{"compound": "Hf3ZrBi2P2", "space_group": "P3m1", "method": "DFT-r2SCAN", "unit cell dimension a [angstrom]": 3.846, "c [angstrom]": 13.39, "crystallographic density Dx [g/cc]": 10.71, "mean NN distance [angstrom]": 2.684, "minimum interatomic distance [angstrom]": 2.569}
{"compound": "GaIn₆As₇", "space_group": "Cm", "method": "DFT-r2SCAN", "unit cell dimension a [angstrom]": 7.412, "lattice constant b [angstrom]": 4.279, "c [angstrom]": 24.57}
{"compound": "Pt₃Co₂", "space_group": "I4/mmm", "method": "DFT-PBEsol", "unit cell dimension a [angstrom]": 2.686, "c [angstrom]": 18.56, "crystallographic density Dx [g/cc]": 17.44, "mean NN distance [angstrom]": 2.597, "minimum interatomic distance [angstrom]": 2.587}
{"compound": "MnTiO₄", "space_group": "P2₁/c", "method": "DFT-r2SCAN", "unit cell dimension a [angstrom]": 5.354, "lattice constant b [angstrom]": 4.506, "c [angstrom]": 5.337}